First-principles data

Formula; Symmetry; Functional; Bandgap calculated with spin–orbit coupling (SOC) [eV]
tetragonal Ca2ZrPt3Ge4; P-4m2, no. 115; DFT-r2SCAN; 0.00